We ran r2SCAN-D4//ωB97X-D3(BJ) on the gas-phase dissociative electron attachment e⁻ + Nb(O)H(OiPr)2 → NbH(OiPr)2 + O⁻ (remark: not checked against measurements) and found that its 0 K thermochemical threshold energy is 6.28 eV.
We ran PBE0-D3(BJ)//ωB97X-D3(BJ) on the gas-phase dissociative ionization e⁻ + AlCl2(iPr-amd) → AlCl2⁺ + iPr-amd + 2 e⁻ (iPr-amd: N,N'-diisopropylacetamidinato) (remark: not checked against measurements) and found that its 0 K thermochemical threshold energy is 13.24 eV.
We ran CCSD(T)//ωB97X-D3(BJ) on the gas-phase ion-pair formation e⁻ + ZrCl3(OEt) → ZrCl2(OEt)⁺ + Cl⁻ + e⁻ (remark: not checked against measurements) and found that its 0 K thermochemical threshold energy is 8.55 eV.
We ran ωB97M-V//ωB97X-D3(BJ) on the gas-phase dissociative electron attachment e⁻ + Te(NH2)(NHtBu) → Te(NHtBu)⁻ + NH2 (remark: not checked against measurements) and found that its 0 K thermochemical threshold energy is 0.67 eV.
When dissociative electron ionisation of an isolated SnCl$_{3}$(OSiH$_{3}$) molecule giving neutral SnCl$_{2}$(OSiH$_{3}$), Cl⁺ and 2 outgoing electrons is calculated with CCSD(T)//ωB97X-D3(BJ) (remark: not checked against measurements), the 0 K thermochemical threshold energy is 16.54 eV.
When the gas-phase dissociative electron attachment e⁻ + Zr(GeH3)(NMe2)3 → Zr(NMe2)3 + GeH3⁻ is calculated with ωB97M-V//ωB97X-D3(BJ) (remark: not checked against measurements), the 0 K thermochemical threshold energy is 1.29 eV.
We ran r2SCAN-D4//ωB97X-D3(BJ) on the gas-phase dissociative ionization e⁻ + TeCl(OtBu) → TeCl⁺ + OtBu + 2 e⁻ (remark: not checked against measurements) and found that its 0 K thermochemical threshold energy is 10.96 eV.
We ran B2GP-PLYP-D3(BJ)//ωB97X-D3(BJ) on the gas-phase dissociative ionization e⁻ + Y(NH2)(OiPr)2 → Y(NH2)(OiPr)⁺ + OiPr + 2 e⁻ (remark: not checked against measurements) and found that its 0 K thermochemical threshold energy is 10.33 eV.